DFT results

crystal	symmetry	system	theory	result
HfN (hafnium(III) nitride)	Fm3̄m, #225	Ti randomly substituted for Hf, 24% of Hf sites, equivalent to 12.0 per 100 total lattice sites	PBEsol	typical nearest-neighbour Ti–Ti separation 3.04 angstrom; typical interatomic distance from titanium to the closest hafnium atom 3.06 angstrom; typical interatomic distance from titanium to the closest nitrogen atom 2.16 angstrom; typical nearest-neighbour Hf–Hf separation 3.10 angstrom; typical interatomic distance from hafnium to the closest nitrogen atom 2.20 angstrom; typical nearest-neighbour N–N separation 3.10 angstrom
TiSi2	Fddd	antisite disorder, long-range order parameter 0.89, where 1 is ordered and 0 random	PBEsol	typical nearest-neighbour Ti–Ti separation 3.13 angstrom; typical interatomic distance from titanium to the closest silicon atom 2.53 angstrom; typical nearest-neighbour Si–Si separation 2.51 angstrom